Relaxed structures from a DFT study of interstitial Mn in GeSi3 (P-4m2)

They can include metastable forms and reference structures, such as a clean host or a free molecule. Learned potentials proposed many of the starting structures, and made any amorphous part.

A periodic cell (Ge12MnSi36, charge +3, net moment 4 μB), relaxed in HSE06 with forces of up to 0.11 eV/Å left:
49
Lattice="-3.8855 -7.7711 -5.4926 3.8855 -7.7711 5.4926 -7.7711 3.8855 5.4926" pbc="T T T"
Si -1.944 -9.714 -2.738
Si -5.901 -5.832 -2.694
Si -1.941 -5.83 -2.702
Si -1.959 -11.662 -1.404
Si -5.828 -7.792 -1.381
Si -1.94 -7.791 -1.381
Si -5.812 -3.861 -1.398
Si -1.939 -3.865 -1.39
Ge -0.028 -11.613 -0.002
Ge -3.888 -7.767 -0.005
Ge -7.747 -3.921 -0.006
Ge -3.879 -3.887 -0.005
Ge -0.004 -3.894 0.002
Ge -0.03 -0.036 0.006
Si -3.866 -9.713 1.396
Si 0.008 -9.686 1.42
Si -7.794 -5.849 1.414
Si -3.859 -5.829 1.392
Si -0.005 -5.829 1.417
Si 0.003 -1.968 1.43
Si -3.859 -1.947 1.395
Si -0.072 -13.592 1.486
Si -7.703 -1.948 1.476
Si -5.824 -9.714 2.701
Si -1.94 -9.712 2.734
Si -1.941 -5.824 2.747
Si 1.935 -5.823 2.743
Si -5.818 -5.742 2.676
Si 1.944 -9.709 2.75
Si -5.753 -1.945 2.781
Si -1.94 -1.945 2.751
Si -5.831 -11.754 4.027
Si -5.829 -7.671 4.023
Si -1.922 -7.778 4.076
Si 1.931 -7.759 4.083
Si -5.824 -3.882 4.124
Si -1.938 -3.887 4.093
Si -5.83 -0.009 4.125
Mn -5.848 -9.712 5.438
Ge 0.002 -7.779 5.485
Ge -3.855 -7.747 5.48
Ge -7.769 -3.87 5.491
Ge -3.867 -3.879 5.485
Ge -0.006 -3.883 5.485
Ge -3.879 -0.007 5.492
Si -3.909 -5.814 6.898
Si 0.002 -5.831 6.871
Si -3.906 -1.947 6.904
Si -1.944 -5.914 8.177

A periodic cell (Ge12MnSi36, charge -3, net moment 2 μB), relaxed in HSE06 with forces of up to 0.16 eV/Å left:
49
Lattice="-3.8855 -7.7711 -5.4926 3.8855 -7.7711 5.4926 -7.7711 3.8855 5.4926" pbc="T T T"
Si -1.941 -9.715 -2.732
Si -5.85 -5.837 -2.723
Si -1.939 -5.829 -2.71
Si -1.924 -11.658 -1.428
Si -5.84 -7.783 -1.406
Si -1.943 -7.768 -1.408
Si -5.819 -3.876 -1.438
Si -1.937 -3.878 -1.415
Ge -3.864 -11.653 0.011
Ge -7.772 -7.778 0.027
Ge -3.882 -7.771 0.008
Ge 0.002 -7.775 0.018
Ge -7.738 -3.92 0.016
Ge -3.875 -3.877 -0.011
Ge 0.003 -3.88 0.014
Ge -0.008 -0.025 0.017
Si -3.906 -9.71 1.403
Si -0.004 -9.717 1.409
Si -7.781 -5.846 1.418
Si -3.879 -5.818 1.386
Si 0.004 -5.829 1.394
Si -7.748 -1.954 1.431
Si -0.003 -1.951 1.41
Si -3.888 -1.937 1.393
Si -0.034 -13.593 1.454
Si -1.951 -9.714 2.742
Si -5.81 -5.777 2.731
Si -1.939 -5.82 2.746
Si -5.836 -9.722 2.756
Si 1.942 -9.718 2.755
Si -5.802 -1.938 2.773
Si -1.95 -1.948 2.759
Si -5.817 -11.693 4.043
Si -5.835 -7.719 3.988
Si -1.949 -7.766 4.061
Si 1.945 -7.773 4.062
Si -5.831 -3.881 4.091
Si -1.937 -3.884 4.092
Si -5.825 0 4.098
Mn -5.836 -9.69 5.525
Ge -3.878 -7.753 5.484
Ge 0 -7.771 5.494
Ge -7.758 -7.746 5.487
Ge -3.882 -3.893 5.507
Si -3.901 -5.844 6.886
Si -0.012 -5.835 6.885
Si -3.887 -1.943 6.901
Si -1.953 -5.871 8.236
Si -5.82 -1.942 8.239

A periodic cell (Ge12MnSi36, charge +2, net moment 5 μB), relaxed in DD-RSH-CAM with forces of up to 0.13 eV/Å left:
49
Lattice="-3.8855 -7.7711 -5.4926 3.8855 -7.7711 5.4926 -7.7711 3.8855 5.4926" pbc="T T T"
Si -1.943 -9.711 -2.732
Si -5.917 -5.833 -2.674
Si -1.944 -5.828 -2.697
Si -1.963 -11.664 -1.424
Si -5.828 -7.797 -1.392
Si -1.941 -7.787 -1.394
Si -5.809 -3.86 -1.408
Si -1.938 -3.868 -1.4
Ge -0.041 -11.616 0.004
Ge -7.763 -7.778 0.011
Ge -3.887 -7.769 0.003
Ge -0.002 -7.762 0.008
Ge -7.74 -3.917 0.005
Ge -3.878 -3.889 0.006
Ge -0.004 -3.889 0.013
Ge -0.04 -0.034 0.011
Si -3.867 -9.714 1.39
Si 0.008 -9.692 1.416
Si -7.791 -5.846 1.411
Si -3.855 -5.832 1.389
Si -0.009 -5.828 1.406
Si 0.007 -1.962 1.425
Si -3.857 -1.946 1.39
Si -0.101 -13.595 1.49
Si -7.676 -1.946 1.486
Si -5.827 -9.713 2.698
Si -1.942 -9.712 2.738
Si 1.93 -5.825 2.741
Si -5.816 -5.738 2.682
Si 1.941 -9.713 2.756
Si -1.939 -5.823 2.754
Si -5.736 -1.944 2.804
Si -1.938 -1.947 2.752
Si -5.83 -11.756 4.006
Si -5.831 -7.668 4.001
Si -1.92 -7.777 4.062
Si 1.928 -7.76 4.064
Si -5.822 -3.883 4.117
Si -1.938 -3.885 4.079
Si -5.828 -0.005 4.118
Mn -5.844 -9.708 5.467
Ge 0.003 -7.779 5.492
Ge -3.847 -7.747 5.488
Ge -3.866 -3.884 5.496
Ge -0.006 -3.88 5.49
Si -3.91 -5.817 6.896
Si 0.002 -5.829 6.864
Si -3.91 -1.949 6.896
Si -1.943 -5.916 8.181

A periodic cell (Ge12MnSi36, charge +1, net moment 4 μB), relaxed in DD-RSH-CAM with forces of up to 0.13 eV/Å left:
49
Lattice="-3.8855 -7.7711 -5.4926 3.8855 -7.7711 5.4926 -7.7711 3.8855 5.4926" pbc="T T T"
Si -1.941 -9.715 -2.73
Si -5.911 -5.826 -2.689
Si -1.94 -5.836 -2.692
Si -1.952 -11.667 -1.421
Si -5.827 -7.783 -1.39
Si -1.951 -7.782 -1.402
Si -5.82 -3.856 -1.407
Si -1.936 -3.877 -1.393
Ge -3.89 -11.645 -0.005
Ge -0.022 -11.634 0.004
Ge -7.76 -7.777 0.021
Ge -3.882 -7.769 0.007
Ge -0.012 -7.767 0.004
Ge -7.749 -3.909 0.007
Ge -3.881 -3.881 0.008
Ge 0.006 -3.89 0.013
Ge -0.042 -0.062 0.026
Si -3.868 -9.706 1.391
Si 0.009 -9.704 1.407
Si -7.793 -5.836 1.409
Si -3.871 -5.824 1.392
Si -0.002 -5.833 1.402
Si 0.003 -1.973 1.439
Si -3.861 -1.937 1.395
Si -0.092 -13.629 1.489
Si -7.694 -1.927 1.485
Si -5.811 -9.709 2.694
Si -1.938 -9.709 2.734
Si 1.941 -9.728 2.749
Si -1.937 -5.816 2.74
Si 1.937 -5.837 2.745
Si -5.828 -5.745 2.697
Si -5.754 -1.929 2.8
Si -1.94 -1.945 2.76
Si -5.849 -11.729 4.011
Si -1.916 -7.762 4.043
Si -5.806 -7.68 3.995
Si 1.939 -7.78 4.068
Si -5.833 -3.876 4.109
Si -1.95 -3.886 4.085
Si -5.818 0.013 4.113
Mn -5.833 -9.71 5.487
Ge 0.004 -7.774 5.485
Ge -3.829 -7.745 5.469
Ge -3.883 -3.895 5.499
Si -3.908 -5.83 6.89
Si -0.009 -5.823 6.864
Si -3.899 -1.957 6.896
Si -1.95 -5.89 8.189

A periodic cell (Ge12MnSi36, net moment 3 μB), relaxed in DD-RSH-CAM:
49
Lattice="-3.8855 -7.7711 -5.4926 3.8855 -7.7711 5.4926 -7.7711 3.8855 5.4926" pbc="T T T"
Si -1.937 -9.718 -2.725
Si -5.902 -5.825 -2.693
Si -1.941 -5.841 -2.685
Si -1.949 -11.666 -1.416
Si -5.83 -7.782 -1.391
Si -1.952 -7.783 -1.401
Si -5.822 -3.859 -1.408
Si -1.93 -3.879 -1.402
Ge -3.891 -11.644 0.005
Ge -0.006 -11.635 -0.001
Ge -7.767 -7.776 0.023
Ge -3.884 -7.775 0.012
Ge -0.008 -7.767 0.007
Ge -7.754 -3.916 0.011
Ge -3.874 -3.879 0.004
Ge -0.034 -0.061 0.024
Si -3.891 -9.706 1.409
Si 0.007 -9.707 1.402
Si -7.79 -5.837 1.405
Si -3.873 -5.824 1.389
Si 0.004 -5.828 1.397
Si 0.004 -1.971 1.435
Si -3.869 -1.937 1.395
Si -0.081 -13.637 1.48
Si -7.707 -1.922 1.469
Si -5.83 -9.709 2.734
Si -1.943 -9.709 2.736
Si 1.942 -9.731 2.747
Si -1.934 -5.814 2.739
Si -5.826 -5.74 2.704
Si 1.941 -5.835 2.753
Si -5.77 -1.929 2.798
Si -1.942 -1.945 2.76
Si -5.847 -11.744 4.007
Si -1.922 -7.76 4.039
Si -5.799 -7.667 3.982
Si 1.942 -7.785 4.066
Si -5.83 -3.87 4.104
Si -1.951 -3.884 4.085
Si -5.82 0.008 4.101
Mn -5.827 -9.706 5.482
Ge 0.003 -7.775 5.482
Ge -3.835 -7.735 5.466
Ge -3.881 -3.889 5.508
Ge -7.76 -0.003 5.503
Si -3.904 -5.832 6.886
Si -0.008 -5.827 6.863
Si -3.897 -1.952 6.898
Si -1.946 -5.895 8.195

A periodic cell (Ge12MnSi36, charge -1, net moment 2 μB), relaxed in DD-RSH-CAM:
49
Lattice="-3.8855 -7.7711 -5.4926 3.8855 -7.7711 5.4926 -7.7711 3.8855 5.4926" pbc="T T T"
Si -1.938 -9.691 -2.706
Si -5.832 -5.831 -2.695
Si -1.933 -5.81 -2.707
Si -1.959 -11.646 -1.41
Si -5.806 -7.754 -1.375
Si -1.956 -7.746 -1.4
Si -5.925 -3.877 -1.32
Si -1.851 -3.839 -1.319
Ge -3.871 -11.641 0.037
Ge -3.865 -7.75 0.045
Ge -7.754 -7.75 0.026
Ge -7.845 -3.854 0.107
Ge -3.874 -3.854 0.086
Si 0.014 -9.596 1.337
Si -0.011 -13.677 1.35
Si -3.88 -9.7 1.423
Si -3.88 -5.815 1.436
Si -7.776 -1.884 1.447
Si -3.871 -1.893 1.44
Si 0.005 -1.903 1.448
Si -7.772 -5.828 1.452
Si 0 -5.819 1.457
Mn 0.018 -11.634 2.772
Si -5.824 -9.683 2.762
Si -1.935 -9.674 2.771
Si -5.813 -5.806 2.776
Si -1.94 -5.801 2.785
Si 1.951 -5.815 2.779
Si -5.811 -1.901 2.765
Si -1.931 -1.91 2.786
Si -5.825 -11.63 4.077
Si 1.916 -7.757 4.079
Si -5.809 -7.746 4.09
Si -1.928 -7.748 4.102
Si -5.795 -3.851 4.077
Si -1.924 -3.857 4.098
Si -5.806 0.03 4.095
Ge -7.763 -7.758 5.458
Ge -3.872 -7.737 5.516
Ge 0.01 -7.743 5.522
Ge -3.862 -3.855 5.513
Ge -7.753 -3.787 5.459
Ge -7.691 0.028 5.589
Si -3.871 -5.795 6.902
Si 0.015 -5.813 6.921
Si -3.892 -1.919 6.92
Si -5.793 -5.786 8.257
Si -1.926 -5.805 8.254
Ge -3.893 -3.93 10.946

A periodic cell (Ge12MnSi36, charge +3), relaxed in DD-RSH-CAM with forces of up to 0.22 eV/Å left:
49
Lattice="-3.8855 -7.7711 -5.4926 3.8855 -7.7711 5.4926 -7.7711 3.8855 5.4926" pbc="T T T"
Si -5.828 -5.859 -2.762
Si -1.946 -9.792 -2.716
Si -1.935 -5.757 -2.724
Si -5.834 -7.779 -1.4
Si -1.946 -7.768 -1.363
Si -5.763 -3.893 -1.445
Si -1.952 -11.715 -1.334
Si -1.946 -3.835 -1.343
Ge -7.709 -3.891 -0.072
Ge -3.9 -7.774 -0.013
Ge -3.888 -3.891 0.023
Si 0.004 -13.586 1.417
Si -3.884 -9.72 1.415
Si -0.005 -9.718 1.413
Si -7.777 -5.856 1.414
Si -3.888 -5.836 1.422
Si -0.012 -5.831 1.416
Si -0.004 -1.954 1.416
Si -7.765 -1.92 1.406
Si -3.886 -1.933 1.418
Mn -9.707 -3.891 1.514
Si -5.826 -9.699 2.733
Si -1.944 -9.703 2.726
Si -5.831 -5.814 2.737
Si -1.947 -5.828 2.736
Si -5.825 -1.962 2.739
Si -1.944 -1.937 2.741
Si -5.824 -11.657 4.067
Si -5.827 -7.764 4.067
Si -1.943 -7.771 4.078
Si 1.873 -7.77 4.053
Si -5.809 -3.888 4.094
Si -1.941 -3.888 4.082
Si -5.825 -0.009 4.071
Ge -7.74 -7.765 5.472
Ge -3.888 -7.765 5.454
Ge -0.023 -7.77 5.487
Ge -7.747 -3.887 5.472
Ge -3.872 -3.887 5.48
Ge -0.025 -3.886 5.496
Ge -7.741 -0.009 5.475
Ge -3.895 -0.011 5.464
Si -3.871 -5.833 6.899
Si 0.001 -5.833 6.907
Si -3.877 -1.947 6.903
Si -5.818 -5.84 8.201
Si -1.937 -5.841 8.229
Si -5.826 -1.93 8.2
Ge -3.939 -3.888 10.902

A periodic cell (Ge12MnSi36, charge +3, net moment 4 μB), relaxed in DD-RSH-CAM with forces of up to 0.27 eV/Å left:
49
Lattice="-3.8855 -7.7711 -5.4926 3.8855 -7.7711 5.4926 -7.7711 3.8855 5.4926" pbc="T T T"
Si -5.841 -5.857 -2.757
Si -1.934 -9.841 -2.664
Si -1.936 -5.706 -2.669
Si -5.725 -3.885 -1.477
Si -5.828 -7.78 -1.4
Si -1.953 -11.754 -1.323
Si -1.938 -7.773 -1.34
Si -1.937 -3.793 -1.329
Ge -7.658 -3.89 -0.107
Ge -3.906 -7.775 0.006
Ge -3.884 -3.884 0.035
Si -0.017 -13.575 1.409
Si -3.886 -9.719 1.409
Si -0.008 -9.711 1.401
Si -7.741 -5.871 1.404
Si -3.877 -5.839 1.416
Si -0.009 -5.83 1.41
Mn -9.7 -3.891 1.441
Si -0.019 -1.972 1.417
Si -7.743 -1.907 1.399
Si -3.889 -1.932 1.417
Si -5.831 -9.703 2.726
Si -1.943 -9.689 2.725
Si -5.813 -5.816 2.746
Si -1.94 -5.825 2.742
Si -5.82 -1.954 2.751
Si -1.953 -1.942 2.752
Si -5.825 -11.663 4.034
Si 1.845 -7.773 4.024
Si -5.831 -7.77 4.065
Si -1.95 -7.765 4.082
Si -5.814 -3.887 4.093
Si -1.943 -3.889 4.083
Si -5.826 -0.008 4.078
Ge 3.786 -7.773 5.388
Ge -7.743 -7.76 5.484
Ge -3.898 -7.757 5.457
Ge -0.029 -7.77 5.496
Ge -7.738 -3.881 5.491
Ge -3.874 -3.891 5.481
Ge -0.032 -3.89 5.507
Ge -7.737 -0.011 5.491
Ge -3.892 -0.022 5.468
Si -3.885 -5.833 6.889
Si -0.012 -5.833 6.904
Si -3.882 -1.953 6.891
Si -1.953 -5.851 8.223
Si -5.828 -5.832 8.203
Si -5.826 -1.939 8.205

A periodic cell (Ge12MnSi36, charge -3), relaxed in DD-RSH-CAM with forces of up to 0.11 eV/Å left:
49
Lattice="-3.8855 -7.7711 -5.4926 3.8855 -7.7711 5.4926 -7.7711 3.8855 5.4926" pbc="T T T"
Ge -3.892 -7.764 -5.484
Si -1.932 -9.706 -2.712
Si -5.863 -5.848 -2.722
Si -1.935 -5.822 -2.731
Si -1.93 -11.674 -1.414
Si -5.846 -7.779 -1.419
Si -1.947 -7.753 -1.412
Si -5.819 -3.886 -1.443
Si -1.943 -3.876 -1.446
Ge -3.876 -11.656 0.028
Ge -3.894 -7.762 0.017
Ge 0.006 -7.772 0.02
Ge -7.769 -3.898 -0.021
Ge -3.869 -3.882 -0.003
Ge 0.003 -3.86 0.009
Ge -7.748 -7.784 0.062
Si -3.905 -9.709 1.42
Si 0.009 -9.731 1.408
Si -7.784 -5.824 1.418
Si -3.886 -5.807 1.397
Si -0.013 -5.825 1.398
Si -7.737 -1.954 1.404
Si -3.888 -1.945 1.414
Si 0.016 -1.923 1.42
Si -0.051 -13.584 1.467
Si -1.939 -9.723 2.739
Si -5.805 -5.76 2.729
Si 1.941 -5.832 2.742
Si -5.835 -9.718 2.769
Si -1.949 -5.814 2.755
Si -5.804 -1.941 2.779
Si -1.931 -1.939 2.754
Si -5.85 -11.696 3.999
Si -5.834 -7.716 3.952
Si -1.932 -7.778 4.052
Si 1.936 -7.765 4.057
Si -5.828 -3.875 4.086
Si -1.939 -3.876 4.076
Si -5.805 -0.019 4.106
Mn -5.837 -9.7 5.533
Ge -7.742 -7.774 5.492
Ge -3.881 -7.759 5.462
Ge 0.007 -7.785 5.509
Ge -3.875 -3.905 5.519
Si -3.901 -5.852 6.894
Si -0.022 -5.856 6.894
Si -3.892 -1.961 6.927
Si -1.954 -5.9 8.243
Si -5.815 -5.819 8.241

A periodic cell (Ge12MnSi36, charge -2, net moment 1 μB), relaxed in DD-RSH-CAM:
49
Lattice="-3.8855 -7.7711 -5.4926 3.8855 -7.7711 5.4926 -7.7711 3.8855 5.4926" pbc="T T T"
Si -1.948 -9.694 -2.687
Si -5.822 -5.818 -2.693
Si -1.929 -5.81 -2.703
Si -1.967 -11.645 -1.404
Si -5.805 -7.742 -1.374
Si -1.953 -7.739 -1.4
Si -5.934 -3.854 -1.312
Si -1.851 -3.844 -1.325
Ge -3.87 -11.639 0.046
Ge -7.757 -7.752 0.029
Ge -3.86 -7.747 0.038
Ge -7.837 -3.881 0.104
Ge -3.875 -3.841 0.079
Si 0 -13.673 1.339
Si -0.008 -9.591 1.338
Si -3.867 -9.692 1.434
Si -3.876 -5.808 1.431
Si 0.001 -5.818 1.44
Si -7.779 -1.897 1.434
Si -3.88 -1.886 1.435
Si -7.787 -5.838 1.466
Si 0.002 -1.903 1.459
Mn 0.01 -11.644 2.767
Si -5.816 -9.691 2.771
Si -1.929 -9.682 2.799
Si -5.811 -5.807 2.771
Si -1.93 -5.799 2.783
Si 1.949 -5.813 2.773
Si -5.816 -1.903 2.764
Si -1.94 -1.906 2.789
Si -5.823 -11.638 4.082
Si 1.915 -7.757 4.077
Si -5.806 -7.747 4.084
Si -1.927 -7.743 4.102
Si -1.922 -3.855 4.1
Si -5.787 -3.848 4.071
Si -5.812 0.03 4.097
Ge -7.742 -3.79 5.441
Ge -7.76 -7.75 5.45
Ge -3.868 -7.751 5.504
Ge 0.01 -7.735 5.519
Ge -3.861 -3.863 5.52
Ge -7.781 3.837 5.455
Ge -7.692 0.033 5.584
Si -3.875 -5.812 6.905
Si 0.02 -5.808 6.923
Si -3.885 -1.922 6.921
Si -5.808 -5.787 8.25
Si -1.924 -5.809 8.257

A periodic cell (Ge12MnSi36, charge +3, net moment 4 μB), relaxed in DD-RSH-CAM with forces of up to 0.17 eV/Å left:
49
Lattice="-3.8855 -7.7711 -5.4926 3.8855 -7.7711 5.4926 -7.7711 3.8855 5.4926" pbc="T T T"
Si -1.946 -9.714 -2.739
Si -5.915 -5.832 -2.683
Si -1.942 -5.83 -2.701
Si -1.96 -11.66 -1.41
Si -5.83 -7.794 -1.383
Si -1.94 -7.792 -1.386
Si -5.812 -3.86 -1.401
Si -1.938 -3.865 -1.396
Ge -0.032 -11.61 -0.001
Ge -3.888 -7.767 -0.005
Ge -7.745 -3.923 -0.005
Ge -3.878 -3.887 -0.006
Ge -0.004 -3.896 0.003
Ge -0.034 -0.039 0.007
Si -3.865 -9.713 1.399
Si 0.006 -9.684 1.425
Si -7.796 -5.849 1.417
Si -3.856 -5.827 1.396
Si -0.004 -5.829 1.423
Si 0.001 -1.97 1.434
Si -3.855 -1.947 1.398
Si -0.091 -13.593 1.5
Si -7.685 -1.947 1.491
Si -5.825 -9.713 2.698
Si -1.941 -9.712 2.734
Si 1.942 -9.708 2.748
Si -1.94 -5.823 2.747
Si 1.935 -5.822 2.743
Si -5.818 -5.731 2.669
Si -5.739 -1.946 2.79
Si -1.939 -1.946 2.751
Si -5.832 -11.768 4.011
Si -5.83 -7.656 4.008
Si -1.921 -7.778 4.07
Si 1.93 -7.76 4.076
Si -5.821 -3.882 4.122
Si -1.937 -3.887 4.087
Si -5.829 -0.011 4.123
Mn -5.846 -9.712 5.445
Ge 0.003 -7.781 5.483
Ge -3.851 -7.745 5.479
Ge -7.769 -3.869 5.491
Ge -3.865 -3.878 5.486
Ge -0.006 -3.882 5.484
Ge -3.879 -0.009 5.494
Si -3.912 -5.814 6.9
Si 0 -5.832 6.872
Si -3.908 -1.947 6.909
Si -1.945 -5.925 8.171

A periodic cell (Ge12MnSi36, charge -3, net moment 4 μB), relaxed in DD-RSH-CAM with forces of up to 0.12 eV/Å left:
49
Lattice="-3.8855 -7.7711 -5.4926 3.8855 -7.7711 5.4926 -7.7711 3.8855 5.4926" pbc="T T T"
Si -1.93 -9.714 -2.717
Si -5.893 -5.834 -2.682
Si -1.942 -5.824 -2.677
Si -1.944 -11.667 -1.428
Si -5.851 -7.788 -1.398
Si -1.949 -7.772 -1.404
Si -5.818 -3.866 -1.429
Si -1.932 -3.866 -1.41
Ge -3.878 -11.655 0.014
Ge -7.767 -7.773 0.046
Ge -3.89 -7.781 0.011
Ge 0.003 -7.772 0.011
Ge -7.74 -3.91 -0.005
Ge -3.867 -3.864 -0.012
Ge 0.009 -3.873 0.023
Ge -0.013 -0.037 0.01
Si -3.908 -9.716 1.413
Si -0.001 -9.713 1.407
Si -7.78 -5.821 1.416
Si -3.867 -5.811 1.367
Si 0.004 -5.829 1.394
Si -3.889 -1.934 1.403
Si 0.006 -1.946 1.427
Si -0.088 -13.601 1.488
Si -7.717 -1.942 1.472
Si -1.947 -9.718 2.739
Si -1.935 -5.822 2.741
Si -5.798 -5.731 2.706
Si -5.837 -9.724 2.756
Si 1.947 -5.836 2.755
Si -5.779 -1.931 2.812
Si -1.946 -1.947 2.762
Si -5.823 -11.757 3.987
Si -1.93 -7.772 4.038
Si -5.827 -7.673 3.954
Si 1.943 -7.783 4.06
Si -5.828 -3.876 4.095
Si -1.946 -3.89 4.083
Si -5.819 0.002 4.104
Mn -5.838 -9.699 5.502
Ge 0.01 -7.778 5.484
Ge -7.77 -7.743 5.479
Ge -3.851 -7.745 5.464
Ge -3.879 -3.896 5.512
Si -3.907 -5.848 6.875
Si -0.015 -5.842 6.878
Si -3.896 -1.953 6.904
Si -1.955 -5.917 8.202
Si -5.824 -5.83 8.242
